Computed values

compound, symmetry, theory, energy separation between the two highest valence bands [eV]
BaB4S7, #31, r2SCAN, 0.00
Ga3HfBr7, #8, r2SCAN+rVV10, 0.39